Calculated properties

Formula; Space group; Case; Theory; Remark; Result
Si2CGe(100) surface; Pmn21, orthorhombic; film thickness 12.4 Å; vdW-DF-C09; -; calculated bandgap energy 0.2 eV
TiSiO4; I41md; -; DFT (PBEsol); -; average electron effective mass 1.87 m_e
PtZnGa8; C222, orthorhombic; -; DFT (PBE); -; DOS within ~0.2 eV of EF 0.394 states/eV per atom
TiCo; Pm-3m, cubic; -; DFT (PBEsol); doubtful; "DOS within ~0.2 eV of EF 1.376 states/eV per atom; average Fermi velocity 3.224 10⁵ m/s; largest single-site spin moment (m_max) 0.000 Bohr magnetons; spin polarization near EF 7.45 %"
YSc5N6; C2/m, monoclinic; -; DFT (PBE); -; lowest optical-branch frequency at the BZ center (negative for an imaginary mode) 160.3 cm-1
δ-titanium nitride(001) surface; -; film thickness 14.7 Å; SevenNet-0 (machine-learned potential); -; γ_surf 1.4 J m-2
delta-gallium selenide; P63mc, hexagonal; free-standing 2D crystal, 1-layer slab; GLLB-SC; -; reciprocal of the direction-averaged inverse hole effective mass 3.032 m_e
KMgAs; P4/nmm, tetragonal; -; DFT (PBEsol); -; volume 26 A^3/atom